Calculated properties

HfMn5O6 (P-6) / DFT (LDA) (remark: not the ground state; doubtful: it includes the strain energy of another functional's geometry) / mixing energy relative to HfO and MnO in the P-62m structure: -154.2 meV/atom